AgBiOSe in P4/nmm / GGA-PBEsol / enthalpy of formation -0.7 eV atom⁻¹
Ta₂Ni₄AlGe₅ in I4/mmm / GGA-PBEsol / enthalpy of formation -0.2 eV atom⁻¹
CoIn₂Cu in P4/mmm / optPBE-vdW (remark: not the ground state) / enthalpy of formation 0.2 eV atom⁻¹
In₃Ga in I4/mmm / GGA-PBEsol / enthalpy of formation 0.0 eV atom⁻¹
TiCrRu₅Ir in Amm2 / revTPSS (remark: doubtful: it includes the strain energy of another functional's geometry) / enthalpy of formation -0.1 eV atom⁻¹
Ag₂PbSnS₂Se₂ in C2 / SevenNet-0 (machine-learned potential) / enthalpy of formation -0.3 eV atom⁻¹
BaAuMg₂Si in I4mm / HSE / enthalpy of formation -0.5 eV atom⁻¹
Rb₂SiF₂Cl₄ in C2/m / GGA-PBEsol / enthalpy of formation -2.1 eV atom⁻¹
CoAl₂ in I4/mmm / r²SCAN / enthalpy of formation -0.4 eV atom⁻¹
NiNbTe in P3m1 / BEEF-vdW / enthalpy of formation 0.1 eV atom⁻¹
ZrPt2S2Te4 in P3m1 / BEEF-vdW / enthalpy of formation -0.5 eV atom⁻¹
SnAgGe in F-43m / r²SCAN / enthalpy of formation 0.3 eV atom⁻¹
YCoGa₅ in P4/mmm / HSE / enthalpy of formation -0.4 eV atom⁻¹
Sc₂OS₂ in Cmc2₁ / r²SCAN (remark: doubtful: it includes the strain energy of another functional's geometry) / enthalpy of formation -2.7 eV atom⁻¹
ZrGeS₃Te in P3m1 / r²SCAN+rVV10 / enthalpy of formation -0.8 eV atom⁻¹
HgSnAsSb in R3m / BEEF-vdW / enthalpy of formation 0.1 eV atom⁻¹
ScAgTe₂ in P3m1 / r²SCAN / enthalpy of formation -0.9 eV atom⁻¹
Ge₂SSe₃ in P-3m1 / HSE (remark: doubtful: it includes the strain energy of another functional's geometry) / enthalpy of formation -0.1 eV atom⁻¹
TiPdB in P-3m1 / GGA-PBEsol / enthalpy of formation -0.8 eV atom⁻¹
Fe₇Pt in Im-3m / SevenNet-0 (machine-learned potential) / enthalpy of formation -0.1 eV atom⁻¹
Ti₂TaC₃ in Immm / r²SCAN / enthalpy of formation -1.0 eV atom⁻¹
rhombohedral BaBiO₃ in R-3 / MACE-MPA-0 (machine-learned potential) / enthalpy of formation -2.0 eV atom⁻¹
LaSbO4 in C2/c / GGA-PBEsol / enthalpy of formation -2.4 eV atom⁻¹
MgLa in P4/nmm / LDA / enthalpy of formation 0.0 eV atom⁻¹ [observed: MgLa (ζ): formation enthalpy -18 kJ/mol]
Ca₄Sc₄Ga₂O₁₃ in I-42m / r²SCAN / enthalpy of formation -3.1 eV atom⁻¹
IrPt₂ in P-3m1 / LAK / enthalpy of formation 0.1 eV atom⁻¹
Cs₃GaF₆ in P-1 / MS0 (remark: doubtful: it includes the strain energy of another functional's geometry) / enthalpy of formation -2.8 eV atom⁻¹
CaLaIrNi in Amm2 / r²SCAN / enthalpy of formation -0.4 eV atom⁻¹
CsLiTe in P-6m2 / LDA / enthalpy of formation -1.1 eV atom⁻¹
Cu₂SiS₃ in Imm2 / GGA-PBEsol / enthalpy of formation -0.5 eV atom⁻¹
Ti4AuAg in P4/mmm / HSE (remark: doubtful: it includes the strain energy of another functional's geometry) / enthalpy of formation -0.2 eV atom⁻¹
MgPb₂SnTe₂S₂ in P2/m / optB86b-vdW (remark: doubtful: it includes the strain energy of another functional's geometry) / enthalpy of formation -0.6 eV atom⁻¹